Computed values

compound & symmetry & case & functional & remark & result \\
\hline
ordered Mg$_{0.875}$Zn$_{0.125}$ & P$\bar{6}$m2, no. 187 & +0.5% uniaxial strain parallel to [1$\bar{1}$00] & DFT-PBEsol & - & strain energy 0.084 meV/atom; σ$_{uniaxial}$ (tensile > 0) 0.344 GPa \\
Fe$_3$CoPtNi$_7$ & Pmmm, no. 47 & biaxial ε$_∥$ = +0.5%, (001) plane & EAM (force field) & - & strain energy 0.227 meV/atom; avg. in-plane stress (+ = tension) 0.644 GPa \\
α-Sn & - & under +1.5% shear between [001] and [110] & MACE-MPA-0 (machine-learned potential) & - & strain energy 0.304 meV/atom; shear stress τ 0.181 GPa \\
LaAsO$_4$ & I4$_1$/amd, no. 141 & -3% biaxial strain parallel to (001), zero out-of-plane strain & DFT-PBEsol & doubtful: two programs disagree under PBEsol & strain energy 23.35 meV/atom \\
CsRbIrCl4Br2 & I-4m2 & +1.2% biaxial strain in the (001) plane & MACE-MPA-0 (machine-learned potential) & - & strain energy 0.513 meV/atom; avg. in-plane stress (+ = tension) 0.200 GPa \\
beta-Li$_3$PO$_4$ & Pmn2$_1$, no. 31 & -2% uniaxial strain parallel to [100] & PET-OMat-S (machine-learned potential) & - & strain energy 1.215 meV/atom; σ$_{uniaxial}$ (tensile > 0) -1.925 GPa \\
LaHgSbS & R-3m & -3.6% biaxial strain in the (0001) plane, other dimensions held & DFT-PBEsol & - & strain energy 35.50 meV/atom; avg. in-plane stress (+ = tension) -6.037 GPa \\
perovskite SrBiO$_3$ & - & +3% biaxial strain parallel to (010), zero out-of-plane strain & PET-OMAD-S (machine-learned potential) & - & strain energy 20.40 meV/atom; avg. in-plane stress (+ = tension) 6.646 GPa \\
Ga2AlAs3 & I-4m2 & -2.4% biaxial strain in the (001) plane & DFT-PBEsol & - & strain energy 9.862 meV/atom; avg. in-plane stress (+ = tension) -2.929 GPa \\
MoRh$_8$ & I4/mmm, no. 139 & biaxial ε$_∥$ = -1%, (001) plane & PET-OMAD-S (machine-learned potential) & - & strain energy 4.104 meV/atom; avg. in-plane stress (+ = tension) -4.848 GPa \\
ordered GaAs$_{0.4}$Sb$_{0.6}$ & I$\bar{4}$m2, no. 119 & +2.4% uniaxial strain parallel to [110] & DFT-PBEsol & - & strain energy 2.943 meV/atom; σ$_{uniaxial}$ (tensile > 0) 1.605 GPa \\
ordered In$_{0.8}$Al$_{0.2}$P$_{0.8}$Sb$_{0.2}$ & R3m, no. 160 & +0.5% uniaxial strain parallel to [0001] & DFT-PBEsol & - & strain energy 0.203 meV/atom; σ$_{uniaxial}$ (tensile > 0) 0.514 GPa \\
Ni$_3$Pd$_3$Sn$_2$ & P2$_1$/m, no. 11 & under +1.5% shear between [001] and [010] & PET-OMAD-S (machine-learned potential) & - & strain energy 0.575 meV/atom; shear stress τ 0.872 GPa \\
η-AuSn4 & Ccce & +3.6% uniaxial strain along [100], other dimensions held & SevenNet-l3i5 (machine-learned potential) & - & strain energy 5.027 meV/atom; σ$_{uniaxial}$ (tensile > 0) 1.621 GPa \\
Te & P3$_1$21, no. 152 & under +5.4% shear between [11$\bar{2}$0] and [1$\bar{1}$00] & PET-MAD-S 1.6+D3(BJ) (machine-learned potential) & - & strain energy 2.992 meV/atom; shear stress τ 0.465 GPa \\
CaN$_6$ & Fddd, no. 70 & -3.6% biaxial strain parallel to (100), zero out-of-plane strain & DFT-PBEsol & - & strain energy 13.80 meV/atom; avg. in-plane stress (+ = tension) -4.854 GPa \\